Computed values

According to r2SCAN+rVV10, a tetragonal SnO(001)/cubic NaBr(100) stack has a work of separation (WoS) of 0.177 J m⁻², a closest atomic contact across the interface of 3.75 Å and a potential step due to the interface dipole of -0.0372 eV.
According to r2SCAN+rVV10, an orthorhombic ScSi(001)/α-CaF₂(111) stack, coincidence cell 3 has a closest atomic contact across the interface of 2.10 Å and a potential step due to the interface dipole of 1.13 eV.
At the r2SCAN+rVV10 level, Fm-3m CaF2(111) on P-421m BaTe3(100) shows a work of separation (WoS) of 0.201 J m⁻², a closest atomic contact across the interface of 2.57 Å and a potential step due to the interface dipole of -0.736 eV.
At the r2SCAN+rVV10 level, Pm-3m LaAlO3(110) on P4/nmm BiOF(001), fit 2 shows a work of separation (WoS) of 1.00 J m⁻², a closest atomic contact across the interface of 1.90 Å and a potential step due to the interface dipole of 0.545 eV.
According to r2SCAN+rVV10, a hexagonal Zr(101̄0)/hexagonal Hf(101̄0) stack, coincidence cell 4 has a work of separation (WoS) of 4.30 J m⁻², a closest atomic contact across the interface of 3.11 Å and a contact potential of -0.264 eV.
At the r2SCAN+rVV10 level, a 3C-Ag(111)/cubic YB₁₂(111) stack shows a closest atomic contact across the interface of 2.28 Å.
According to r2SCAN+rVV10 with HSE06 band edges, body-centered cubic Li(110)/tetragonal AlInP₂(100) [zincblende (110)] (remark: this method failed a lab check: a barrier's change between two metals on one substrate) has a Schottky barrier height for electrons of 0.596 eV and a Schottky barrier height for holes of 1.59 eV.
At the r2SCAN+rVV10 level, rock salt-type SrO(001) with a Ru(0001) overlayer shows an equilibrium interfacial distance d_0 of 2.52 Å.
At the r2SCAN+rVV10 with HSE06 band edges level, Fm-3m Co(111) on R-3m BaTiF6(11-20) (remark: this method failed a lab check: a barrier's change between two metals on one substrate) shows a Schottky barrier height for electrons of 0.635 eV and a Schottky barrier height for holes of 6.00 eV.
According to r2SCAN+rVV10, a cubic Ge(110)/monoclinic La₂Si₂O₇(011) stack has a work of separation (WoS) of 0.669 J m⁻², a closest atomic contact across the interface of 1.90 Å and a potential step due to the interface dipole of 2.62 eV.
According to r2SCAN+rVV10, an orthorhombic SrN₆(001)/cubic BaSnO₃(100) stack, coincidence cell 2 has a work of separation (WoS) of 0.717 J m⁻², a closest atomic contact across the interface of 2.22 Å and a potential step due to the interface dipole of 1.85 eV.
At the r2SCAN+rVV10 level, a body-centered cubic Na(100)/body-centered cubic V(100) stack shows a work of separation (WoS) of 0.980 J m⁻², a closest atomic contact across the interface of 3.23 Å and a contact potential of -1.14 eV.
According to DFT (r2SCAN), Ga on Ga2AsP(001) has an interface energy of 0.704 J m⁻².
According to r2SCAN+rVV10 with HSE06 band edges, tetragonal SnO₂(101) with an orthorhombic Mg₂SiO₄(100) overlayer has a VBO (Mg₂SiO₄ relative to SnO₂) of -0.422 eV and a CBO (Mg₂SiO₄ relative to SnO₂) of 3.51 eV.
According to DFT (r2SCAN), Cu2MoO5 (C2/m) has a bulk modulus K of 64 GPa.
At the r2SCAN+rVV10 with HSE06 band edges level, P63/mmc Ti2AlN(0001) on P-3m1 CaMg2As2(0001) (remark: this method failed a lab check: a barrier's change between two metals on one substrate) shows a Schottky barrier height for electrons of 0.298 eV and a Schottky barrier height for holes of 1.54 eV.